Simulation summary

Calculations on the (023) surface of Sc2InSe4 [Cmcm] (ending in half a plane of Se over Se and Se) with r²SCAN yield a surface formation energy of 0.36 J/m2.
With r²SCAN, we obtain for the (10$\bar{1}$1) surface of Ca-Rh-Zn compound Ca$_{2}$RhZn$_{3}$ [R$\bar{3}$m, no. 166] (half a plane of Zn termination above Ca) a surface formation energy of 0.84 J/m2.
Calculations on Si on B's site in SrB2S4 [P21/c] (site 4e at 0.47 0.58 0.57) with r2SCAN with HSE06 band edges yield a zero-phonon line energy E$_{ZPL}$ for capture of a hole by the defect with charge -1 of 2.12 eV, a Franck–Condon relaxation energy on hole trapping by the -1 charge state of 1.07 eV, a mean phonon energy ħω for hole capture at q = -1 of 36 meV, a classical hole capture barrier (q = -1) of 0.25 eV, a luminescence band maximum for radiative capture of a hole by the defect with charge -1 of 1.04 eV and a spectral width of the emission at T = 300 K (h⁺ capture, initial q = -1) of 0.60 eV.
Calculations on N on Ga's site in InGa2N3 [Cmc21] with r2SCAN with HSE06 band edges yield a (+2/+1) charge transition level above the VBM of 1.22 eV, a (+2/+1) charge transition level below the CBM of 0.94 eV, a (+1/0) charge transition level above the VBM of 1.95 eV and a (+1/0) charge transition level below the CBM of 0.21 eV.
Calculations on the CaY$_{2}$Se$_{2}$S$_{2}$(111) surface [P2/m, no. 10] (S termination above CaY$_{2}$Se$_{2}$) with r2SCAN+rVV10 yield a surface formation energy of 0.59 J/m2.
With r2SCAN with HSE06 band edges, we obtain for Mo on Te's site in Zn2MoO4(TeO3) [P21] (in the growth that favours it most) a defect formation energy at the valence band maximum (q = -4) of 22.25 eV.
With r²SCAN, we obtain for the lanarkite-type dilead molybdate(11$\bar{1}$) surface (Pb termination above O) a surface formation energy of 0.25 J/m2.
With r2SCAN+rVV10, we obtain for the calcium bismuth fluoride CaBi$_{2}$F$_{12}$ [P$\bar{1}$, no. 2] a monolayer EA of 7.26 eV, a monolayer thickness excluding van der Waals radii of 7.91 Å, an interlayer spacing in the crystal of 8.41 Å and a nearest atom-pair distance across the interlayer gap of 2.75 Å.
Calculations on a KZn(HPO₄)(H₂PO₄)·H₂O(100) slab [P1̄, triclinic] (terminated by H over O (out of HO₂), HO (out of HO₂) and HO, from the bulk band edges) with HSE06 yield an ionisation energy of 8.89 eV.
Calculations on the (010) surface of Cu2Fe2Ge4O13 [P21/m] (ending in half a plane of Cu over Fe, 4 O, Ge4O5, 4 O, Fe, 2 Cu and Fe) with r2SCAN+U yield an energy of occupied surface states above the valence band maximum of 0.40 eV and a mean in-plane tensile surface stress of 0.4 N/m.
Calculations on In migration by the interstitial mechanism in Sc2O3 [Ia-3] (bixbyite, charge +3) with HSE06 yield a 3D migration energy barrier E$_{m}$ of 1.42 eV.
With r2SCAN+rVV10 with HSE06 band edges, we obtain for O on Sb's site in CsK2Sb [Fm-3m] a (+1/0) charge transition level above the VBM of 0.91 eV and a (+1/0) charge transition level below the CBM of 0.86 eV.